Computed values

1. LiSr2AgO4 (lithium strontium silver oxide) in No. 123, +3% [001] uniaxial strain: DFT (PBEsol) lowest optical phonon frequency at Γ (imaginary shown as negative) 86.88 1/cm
2. RbKO in P42/mmc: DFT (PBEsol) lowest optical phonon frequency at Γ (imaginary shown as negative) 30.28 1/cm, relative permittivity εr (electronic contribution, averaged over directions) 3.416, long-wavelength refractive index n∞ averaged over polarisation directions 1.848
3. YZrAl4 in F-43m: DFT-LDA lowest optical phonon frequency at Γ (imaginary shown as negative) 160.8 1/cm
4. Y2CuGa in Fm-3m: HISS lowest optical phonon frequency at Γ (imaginary shown as negative) 82.13 1/cm
5. sudovikovite (PtSe2), +1.5% [11-20] uniaxial strain: HSE06+D3(BJ) (remark: doubtful: it relaxed to a cell whose proportions differ from the given one's by over 8%) lowest optical phonon frequency at Γ (imaginary shown as negative) 184.5 1/cm
6. Ca2PdO4 (calcium palladium oxide) in No. 65: DFT (PBEsol) lowest optical phonon frequency at Γ (imaginary shown as negative) 127.8 1/cm, relative permittivity εr (electronic contribution, averaged over directions) 4.849, long-wavelength refractive index n∞ averaged over polarisation directions 2.202
7. Cu2ThSb2 (copper thorium antimonide) in No. 164, cell parameters taken from Na2ThSb2: r2SCAN meta-GGA lowest optical phonon frequency at Γ (imaginary shown as negative) 74.77 1/cm
8. Ag2BaGeSSe3 in No. 1, +2% [100] uniaxial strain: PET-OMat-S (machine-learned potential) lowest optical phonon frequency at Γ (imaginary shown as negative) 34.04 1/cm
9. purple plague (AuAl2) in Fm-3m, +2.4% biaxial strain in the (001) plane: HSE06 hybrid DFT lowest optical phonon frequency at Γ (imaginary shown as negative) 214.1 1/cm
10. Bi2STeF2 in P3m1: PET-MAD-S 1.6+D3(BJ) (machine-learned potential) lowest optical phonon frequency at Γ (imaginary shown as negative) 14.60 1/cm
11. CaGe3S4 in No. 6, biaxially strained by -2.4% in the (010) plane: r²SCAN+rVV10 (remark: doubtful: this method may have relaxed the cell to another structure than the given one) lowest optical phonon frequency at Γ (imaginary shown as negative) 56.86 1/cm
12. Pd4Au in C2/m: PET-OMat-S (machine-learned potential) lowest optical phonon frequency at Γ (imaginary shown as negative) 43.81 1/cm
13. LaYO2H2 in P-4m2: DFT (PBEsol) lowest optical phonon frequency at Γ (imaginary shown as negative) 97.02 1/cm, relative permittivity εr (electronic contribution, averaged over directions) 4.997, long-wavelength refractive index n∞ averaged over polarisation directions 2.235, double refraction (ne − no) 0.008
14. Ga3InSe4Te2 in No. 8: PET-MAD-S 1.6+D3(BJ) (machine-learned potential) lowest optical phonon frequency at Γ (imaginary shown as negative) 41.24 1/cm
15. Rh-Cu-Pb compound Rh2CuPb in No. 225: DFT (PBEsol) lowest optical phonon frequency at Γ (imaginary shown as negative) 149.0 1/cm
16. FeSi (iron silicide) in No. 221, biaxially strained by +1% in the (110) plane: HSE12s lowest optical phonon frequency at Γ (imaginary shown as negative) 296.5 1/cm
17. Mo-Cr compound MoCr7 in No. 139, biaxially strained by +1% in the (001) plane: HSE06 hybrid DFT lowest optical phonon frequency at Γ (imaginary shown as negative) 46.34 1/cm
18. Be2N3P in No. 36, under uniaxial strain of +1.5% in the [001] direction, other dimensions fixed: r2SCAN meta-GGA lowest optical phonon frequency at Γ (imaginary shown as negative) 329.7 1/cm, relative permittivity εr (electronic contribution, averaged over directions) 4.364, long-wavelength refractive index n∞ averaged over polarisation directions 2.089
19. GaAl7N8 (gallium aluminum nitride) in No. 65, biaxially strained by +1% in the (001) plane: r2SCAN meta-GGA lowest optical phonon frequency at Γ (imaginary shown as negative) 180.9 1/cm, κl,avg (300 K) 28.17 W/m·K, direction-averaged lattice contribution to the thermal conductivity at room temperature with every element isotopically pure 28.30 W/m·K
20. MgSe (magnesium selenide) in No. 160: DFT (PBEsol) lowest optical phonon frequency at Γ (imaginary shown as negative) 47.47 1/cm, relative permittivity εr (electronic contribution, averaged over directions) 4.757, long-wavelength refractive index n∞ averaged over polarisation directions 2.181, double refraction (ne − no) 0.020 [experimental value: MgSe (phase not stated): refractive index 2.42 (at 589 nm); MgSe (rock-salt, Fm-3m): electronic permittivity 5.95]
21. As2Se3 in No. 164: r²SCAN+D3(BJ) lowest optical phonon frequency at Γ (imaginary shown as negative) 43.28 1/cm
22. WSi5C6 in P3m1: DFT (PBEsol) lowest optical phonon frequency at Γ (imaginary shown as negative) 73.64 1/cm
23. MgSSeZn in No. 123: WC lowest optical phonon frequency at Γ (imaginary shown as negative) -87.09 1/cm
24. CdO6TeZn2 in No. 146: r²SCAN+D4 lowest optical phonon frequency at Γ (imaginary shown as negative) 95.84 1/cm, relative permittivity εr (electronic contribution, averaged over directions) 4.236, long-wavelength refractive index n∞ averaged over polarisation directions 2.058